{"formula": "F-43m AlSb(100) deposited on F-43m InAs(100), lattice match 3", "measured": "the interface of AlSb with InAs: conduction band offset = 1.35 eV (AlSb's edge is the higher, 300 K)", "xc": "r²SCAN+rVV10 with dielectric-dependent hybrid r²SCAN band edges", "remark": "this method missed its lab check", "conduction offset (film less substrate) [eV]": 1.54}
{"formula": "F-43m ZnTe(110) deposited on I-42d CuInSe2(110)", "xc": "r²SCAN+rVV10 with dielectric-dependent hybrid r²SCAN band edges", "remark": "this method missed its lab check", "conduction offset (film less substrate) [eV]": 1.45}
{"formula": "F-43m InP(110) deposited on I-42d CuAlTe2(110)", "xc": "r²SCAN+rVV10 with dielectric-dependent hybrid r²SCAN band edges", "remark": "this method missed its lab check", "conduction offset (film less substrate) [eV]": -1.19}
{"formula": "P6_3/mmc MoS2(0001) deposited on 4H SiC(0001)A", "xc": "HSE06", "remark": "this method missed its lab check", "conduction offset (film less substrate) [eV]": -1.31}
{"formula": "Fd-3m Si(110) deposited on F-43m GaP(110)", "measured": "the interface of Si with GaP: conduction band offset = 0.33 eV (in size, (110) face, amorphous or crystalline Si on GaP(110), photoemission)", "xc": "r²SCAN+rVV10", "remark": "this method missed its lab check", "conduction offset (film less substrate) [eV]": -0.68}
{"formula": "F-43m AlP(110) deposited on I-42d CuAlSe2(110)", "xc": "HSE06", "remark": "this method missed its lab check", "conduction offset (film less substrate) [eV]": -0.43}
{"formula": "F-43m GaN(100) on F-43m BP(100), fit 2", "xc": "r²SCAN+rVV10 with HSE06 band edges", "remark": "this method missed its lab check", "conduction offset (film less substrate) [eV]": -0.88}
{"formula": "F-43m CdS(110) deposited on F-43m BeTe(110)", "xc": "r²SCAN+rVV10 with dielectric-dependent hybrid r²SCAN band edges", "remark": "this method missed its lab check", "conduction offset (film less substrate) [eV]": -1.65}
{"formula": "F-43m GaSb(100) deposited on F-43m InAs(100), lattice match 3", "measured": "the interface of GaSb with InAs: conduction band offset = 0.88 eV (in size)", "xc": "r²SCAN+rVV10", "remark": "this method missed its lab check", "conduction offset (film less substrate) [eV]": 0.87}
{"formula": "F-43m GaN(100) deposited on F-43m SiC(100), lattice match 2", "measured": "the interface of SiC with GaN: conduction band offset = 0.62 eV (in size, on 6H-SiC, type-II)", "xc": "r²SCAN+rVV10", "remark": "this method missed its lab check", "conduction offset (film less substrate) [eV]": 0.22}
{"formula": "F-43m AlAs(110) on F-43m ZnSe(110)", "xc": "HSE06", "remark": "this method missed its lab check", "conduction offset (film less substrate) [eV]": 0.28}
{"formula": "F-43m ZnSe(110) deposited on I-42d CuGaSe2(110)", "xc": "r²SCAN+rVV10 with dielectric-dependent hybrid r²SCAN band edges", "remark": "this method missed its lab check", "conduction offset (film less substrate) [eV]": 0.41}